GGA-PBEsol predicts that the (100) facet of InPt2U2 in P4/mbm (film 7.7 angstroms in thickness) (remark: not the ground state) has a net moment of 0.95 μB per atom. r2SCAN+SOC gives the (110) facet of Bi2Sn2Au3 in C2/m (film 4.0 angstroms in thickness) (remark: doubtful) a density of states within about 0.2 eV of the Fermi level of 0.481 states/eV per atom. WC gives the (100) facet of WNbGe4 in C2/m (film 12.5 angstroms in thickness) a density of states within about 0.2 eV of the Fermi level of 0.574 states/eV per atom. r2SCAN+D3(BJ)-ATM gives Pt2Ca2Ge in Fdd2 a density of states within about 0.4 eV of the Fermi level of 0.366 states/eV per atom. PET-OMat-S (machine-learned potential) predicts that the (010) facet of GaIn3NAs3 in Cm (film 8.1 angstroms in thickness) has a surface energy of 0.36 J/m². PET-MAD-S 1.6 (machine-learned potential) predicts that GeSnC3 in Imm2 has a volume of 12.2 Å³ per atom. HSE06 hybrid DFT predicts that the (11-20) facet of In2Cd2O5 in R3m (film 7.1 angstroms in thickness) has a calculated smallest direct gap of 1.931 eV. MEAM (force field) predicts that Ni3Co3Fe in R3m has a lowest optical phonon at the zone centre (negative if imaginary) of 64.33 cm⁻¹. HSE06 hybrid DFT predicts that Zn4SiGeSe8 in I-4 has an energy of mixing from Zn2SiSe4 and Zn2GeSe4 in the I-42d structure of 1.023 meV/atom. r2SCAN meta-GGA gives a neutral Sb-on-Al antisite (site 2 of 2) in Ga4Al2AsSb5 in P1 (36-atom cell) a mean outward shift of the defect site's first shell of neighbours of 0.264 Å and a largest shift of a host atom of 0.439 Å. PBEsol+SOC predicts that the point defect W_Al in silver aluminium oxide in P6_3/mmc (substitution level 1/8) (remark: doubtful: the moment doesn't fit the electron count, so bands are partly filled on this k-mesh) has a net spin moment of the cell of 2.521 μB, a largest spin moment on one atom of 1.589 μB and a largest orbital moment on one atom, in size of 0.196 μB. HSEsol predicts that the (110) facet of InTlF3 in C2/m (film 8.4 angstroms in thickness) has an ionization potential of 6.62 eV.